elementary step C2* → 2C* on the (110) facet of W | rev-vdW-DF2 (remark: not checked against measurements) | Δ_rE for separately adsorbed species: 0.17 eV
vacuum-separated ZrO2 (101) slab containing 16 cation planes and constructed from the non-centrosymmetric orthorhombic structure (space group Pca2_1), polar axis along c, clean surfaces, labeled by the as-cut polarization | PBEsol on r²SCAN+rVV10 geometries (remark: not checked against measurements; the film left that phase as it relaxed, and what it became depends on the search) | surface excess energy per unit area relative to the parent crystal, averaged over both sides: 1.780 J m⁻² | ΔE_tot w.r.t. the bulk P21/c phase: 309.8 meV per cation | vacuum level (VL) offset of the +P face with respect to the −P face: 0.00 eV
a-Al2O3 slab with 7.2 surface OH per nm², reaction Hacac → acac* + H* (by O-H scission; Hacac = acetylacetone (enol)), 1.11 nm² supercell | rev-vdW-DF2//r²SCAN+rVV10 (remark: r2SCAN+rVV10 missed its lab check on barriers; a lower path may exist; one patch of a glass that a learned potential made; the slab has a lower form) | energy barrier with respect to the adsorbed state: 0.98 eV | transition-state energy relative to the separated reactants: -0.30 eV
the reaction cyclo[CCHCHCHCH]* → cyclo[CCCHCHCH]* + H* on Al/Sc-terminated Al3Sc(111) precovered with 13.8 Al per nm², 1.16 nm² cell | harmonic transition-state theory on RPBE//rev-vdW-DF2 (remark: the surface itself rearranges; an adsorbed state may be short-lived) | log10 k_b (s⁻¹ per site, unit coverages) at 300 °C: 7.4
isolated system of one neutral oxygen atom and one neutral silver atom, state: lowest found, energy reference: free atoms | scalar-relativistic PBE0 (remark: not checked against measurements) | pair potential V(r) at r = 0.5 Å: 758.9 eV | pair potential V(r) at r = 0.6 Å: 412.2 eV | pair potential V(r) at r = 0.7 Å: 232.2 eV | pair potential V(r) at r = 0.8 Å: 136.4 eV | pair potential V(r) at r = 0.9 Å: 82.30 eV | pair potential V(r) at r = 1 Å: 50.03 eV
Cl_O defect in a-In-Zn-O (In/Zn = 1/1), 4-fold O site, pre-defect In–O distances 2.10/2.14/2.17/2.18 Å | HSE06 (relaxed in HSE06) (remark: a learned potential made the glass; not checked against measurements; one site in one model; includes a lasting rearrangement of the glass) | (1+/1-) defect level below the bottom of the conduction band: -1.26 eV
dissociation of adsorbed BH2Cl into adsorbed BHCl and H on Rh(111) | r²SCAN+rVV10//rev-vdW-DF2 (remark: the same calculation in rev-vdW-DF2 missed its lab check; no saddle was found on the path; the slab's lower magnetic state isn't used; further bonds break past the saddle; the top lies below the separated reactants or products) | barrier along the proposed path, relative to the adsorbed reactant: 0.01 eV | E_max of the proposed path vs. gas-phase reactant: -2.68 eV
a-WO3 with 4.1 OH/nm² (W native oxide model), reaction HfI4 → HfI3* + I*, 1.46 nm² supercell | rev-vdW-DF2//r²SCAN+rVV10 (remark: not checked against measurements; one patch of a glass that a learned potential made) | E(adsorbed products) − E(separated reactants): -1.04 eV
beta-Ga2O3, point defect C_i, net magnetization 1 μB (q = +1), 0 μB (q = 0), metastable geometry for q = +1 | DD-r²SCAN (remark: one charge is never the lowest (negative U)) | ΔQ (+1/0): 2.39 amu^½ Å | largest single-atom relaxation between charge states +1 and 0: 0.19 Å
amorphous InGaZnO4, Ga atom (bonded to 4 O at 1.84 to 1.86 Å), defect-free, quenched sample 3 | r2SCAN (remark: such values missed their lab check; a learned potential made the glass; the sign means little, as η is near 1) | NQCC C_Q for Ga-71: 11.0 MHz | asymmetry parameter of the nuclear quadrupole interaction: 0.95
isolated system of one neutral sodium atom and one neutral potassium atom, screened-to-unscreened ratio of the internuclear potential, for the lowest state found | scalar-relativistic r²SCAN (remark: not checked against measurements) | φ(r = 0.9 Å): 0.0255 | φ(r = 1 Å): 0.0202 | φ(r = 1.1 Å): 0.0159 | φ(r = 1.2 Å): 0.0122 | φ(r = 1.3 Å): 0.00917 | φ(r = 1.4 Å): 0.00682
tetragonal (P42/nmc) Hf0.5Zr0.5O2:Sc with Sc at a cation-site fraction of 12.5% and compensating V_O at an O-site fraction of 3.12%, zero stress, one Hf14Zr14Sc4O62 special quasirandom structure (SQS) | r²SCAN+rVV10 | CN_eff(Sc): 6.3 | average bond distance of Sc to its bonded neighbors: 2.146 Å | CN_eff(Hf): 6.9 | average bond distance of Hf to its bonded neighbors: 2.146 Å | CN_eff(Zr): 6.8 | average bond distance of Zr to its bonded neighbors: 2.159 Å
clean m-HfO2(001), etch step *HfF3 + HF(g) → *HfF3-F + H (on 1 OH) (HF splitting its H-F bond; once the site has reacted with 3 HF), 1.06 nm² surface cell | r²SCAN+rVV10 (remark: the surface is metastable, as it has a lower form) | d(Hf–F) of the new bond in the product: 2.12 Å
cubic In2O3, point defect Na_In, charge 0, on the In site with 6 O at 2.13 to 2.23 Å, atom: In with 5 O at 2.08 to 2.21 Å, 3.4 Å from the defect | HSE06 ΔSCF on r²SCAN geometries (remark: such values missed their lab check, which had only other elements) | In 3d XPS chemical shift vs. the equivalent site in the defect-free crystal: 0.17 eV | In 3d core-level binding energy shift relative to the average over In sites in the perfect crystal: 0.19 eV
Mg-for-Ga substitution in a freestanding monolayer of GaSe | rev-vdW-DF2 (remark: a lower bound, as the guest's own compounds aren't counted; not checked against measurements) | E_f(q = 0), Ga-rich, μ_Mg = μ(hcp Mg): 0.14 eV | E_f(q = 0), Se-rich, μ_Mg = μ(hcp Mg): -0.92 eV
unimolecular decomposition of FeOF(g) to FeO(g) and F(g) | PBE0-D3(BJ)//ωB97X-D3(BJ) (remark: not checked against measurements; the double hybrid and the other functionals disagree; a ground state's spin is unsure) | BDE at 0 K: 4.90 eV